## clean In2O3(111) surface of the bixbyite phase, ligand transfer O* + NbCl5 → O-NbCl4* + Cl*, which hands Cl to a top In atom (originally bonded to 5 O), 1.78 nm² cell
r²SCAN+rVV10 results
remark: not checked against measurements; a halogen has also taken the site of a surface O
energy change of reaction from isolated reactants to product, best site found: -3.50 eV

## the reaction Ir(acac)2* + H* → Ir(acac)* + Hacac* on Ir(100), Hacac: acetylacetone (enol), acac: acetylacetonate
rev-vdW-DF2 results
remark: this method puts whole depositions too far uphill
reaction energy at infinite separation of the adsorbed species: -0.25 eV

## the reaction Co(CH3N(CH2)CH2CH2N(CH3)CH3)Cl2* → CoCl2* + CH3N(CH2)CH2CH2N(CH3)CH3* on Co/Si-terminated CoSi2(110)
rev-vdW-DF2 results
remark: this method puts whole depositions too far uphill
reaction energy at infinite separation of the adsorbed species: 0.00 eV

## the reaction CH3CH2I* → C2H5* + I* on Ru(0001) precovered with 2.0 CH2CHCHCH2 per nm², 1.02 nm² cell
RPBE//rev-vdW-DF2 results
remark: not checked against measurements
reaction energy at infinite separation of the adsorbed species: -1.32 eV